First-principles data

La3CoO6 (Cmc21) / r2SCAN+U and HSE06 / vibrational frequency with the highest IR intensity: 274 1/cm / intensity of the strongest infrared line: 998 km/mol / total IR intensity: 8793 km/mol / ω$_{LO}$,max: 667 1/cm
silver tetrafluoroaurate (I4/mcm), at 300 K / DFT-r2SCAN / κ$_L$ along a in a single 100 nm grain: 1.1 W/m·K / grain-interior phonon thermal conductivity parallel to b at 100 nm grain size: 1.1 W/m·K / grain-interior phonon thermal conductivity parallel to c at 100 nm grain size: 1.2 W/m·K
YScO$_2$S (P4mm), at 600 K / DFT-r2SCAN / κ$_L$: 6.7 W/m·K / κ$_L$ (isotopically pure): 6.7 W/m·K / phonon thermal conductivity κ$_{ph}$ in grains of size 100 nm: 4.9 W/m·K / phonon thermal diffusivity D$_{ph}$: 2.9 mm²/s / constant-volume heat capacity: 2.30 MJ/(m³ K) / heat-capacity-weighted mean anharmonic linewidth relative to frequency (%): 3.1
BiSbS$_3$ (Pnma) / r2SCAN+rVV10 / bismuth phonon band centre: 75 1/cm / antimony phonon band centre: 100 1/cm / sulfur phonon band centre: 203 1/cm